DFT results

With r²SCAN, we obtain for SrAl4O7 (C2/c) an electronic permittivity of 2.66, a lowest optical vibration at Γ of 100 cm⁻¹ and a highest vibration at Γ, with the longitudinal shift of 1016 cm⁻¹.